At the r²SCAN level, GaDy (space group Cmcm) (remark: 4f levels left out) shows a theoretical band gap of 0.00 eV.